Calculations on the reaction [C6H6N]* + TaCl5 → Cl* + [C6H6N]TaCl4* at a full inhibitor layer of aniline (bound by aniline → C6H6N* + ½ H2; 2.7 per nm²) on clean W(110) (1.48 nm² cell) with optB88-vdW//r2SCAN+rVV10 (remark: not checked against measurements; an unconfirmed saddle) yield a ΔETS (vs. separated reactants) of -0.97 eV and a ΔE‡ (from the adsorbed state) of 0.27 eV.
With transition-state theory on rev-vdW-DF2//r2SCAN+rVV10, we obtain for the reaction Hf(NMe2)4 → HfC8H24N4(H)* (in which the surface's O-H bond parts, with what it took from the surface in brackets; Hf(NMe2)4 = tetrakis(dimethylamido)hafnium) at a full inhibitor layer of butyl(dimethylamino)dimethylsilane (bound by SiMe2(nBu)(NMe2) + H* → SiC6H15* + C2H7N; 2.5 per nm²) on amorphous HfO2 with 6.7 OH per nm² (1.19 nm² cell, gas at 10 Pa) (remark: not checked against measurements; a product has no bond to the surface, and might desorb; one patch of a glass that a learned potential made; with estimated vibrations) a log10(k_−1/s⁻¹) for the reverse step at 250 °C of 9.3.
With transition-state theory on rev-vdW-DF2//r2SCAN+rVV10, we obtain for the reaction O-H* + HfCl4 → O-HfCl3* + HCl at a full inhibitor layer of benzoic acid (bound by PhCOOH + OH* → C7H5O2* + H2O; 3.4 per nm²) on amorphous SiO2 with 4.1 OH per nm² (1.45 nm² cell, gas at 10 Pa) (remark: not checked against measurements; one patch of a glass that a learned potential made; the slab has a lower form; with estimated vibrations) a log10 of the net rate per site in s⁻¹ at 150 °C, for this reaction in the absence of competing ones of -13.8, a log10 of the net rate per site in s⁻¹ at 250 °C, for this reaction in the absence of competing ones of -11.4 and a log10 of the net rate per site in s⁻¹ at 350 °C, for this reaction in the absence of competing ones of -9.7.
Calculations on the reaction C3H7O* + H2 → iPrOH + H* at a full inhibitor layer of isopropanol (bound by iPrOH → C3H7O* + ½ H2; 3.8 per nm²) on clean Ru(0001) (1.57 nm² cell) with rev-vdW-DF2//r2SCAN+rVV10 (remark: r2SCAN+rVV10 missed its lab check on layers' densities and losses) yield an energy of the adsorbed products relative to the separated reactants of -0.27 eV, a reaction energy to the fully separated products, referenced to the separated reactants of 0.30 eV and a product desorption energy of 0.57 eV.
Calculations on bis(cyclopentadienyl)dimethylhafnium adsorbed on a full inhibitor layer of butanethiol (bound by BuSH → C4H9S* + ½ H2; 6.1 per nm²) on clean Cu(111) (1.48 nm² cell) with optB88-vdW//r2SCAN+rVV10 (remark: not checked against measurements) yield a molecular ΔE_ads (negative for binding) of -0.63 eV.
With transition-state theory on rev-vdW-DF2//r2SCAN+rVV10, we obtain for the reaction Mo(CO)6 → Mo(CO)5* + CO* at a full inhibitor layer of 1,2,4-triazole (bound by triazole → C2H2N3* + ½ H2; 5.6 per nm²), less one molecule per cell, on bare (100) face of TiN (1.78 nm² cell, gas at 10 Pa) (remark: not checked against measurements; from a constrained structure, not a true saddle; its electronic state is in doubt; with estimated vibrations) a log10[k(250 °C)/s⁻¹] for the adsorbed precursor state reacting of -31.5.